Rb2MgH4 (space group I4/mmm), on the lattice of Cs2MgH4 | r2SCAN | static dielectric constant ε_0 9
Al2GeTe (space group #122) | r2SCAN | static dielectric constant ε_0 12